DFT results

crystal & symmetry & case & functional & E$_f$ [eV/atom] \\
\hline
vanadium palladium telluride (VPdTe$_4$) & Cm, monoclinic & freestanding sheet, 1 ML & rVV10 & -0.09 \\